Computed values

When TaPd in #129 (under biaxial strain of +3% in the (001) plane) is calculated with HISS, the lowest q = 0 optical phonon frequency ν_opt (minus sign if imaginary) is 137.8 cm^-1.